Within BEEF-vdW, K4AuI2Cl (space group #2) (remark: doubtful: it includes the strain energy of another functional's geometry) is found to have a heat of formation of -1.5 eV per atom.
Within r2SCAN meta-GGA, NiSi2 (space group Fm-3m) is found to have a heat of formation of -0.3 eV per atom. Experimentally, it has a formation enthalpy of -0.299 eV/atom (CaF2 type).